We ran HSE06 on K₃LiPtO₄ (space group C2/c) and found that its heat of formation is -1.22 eV/atom.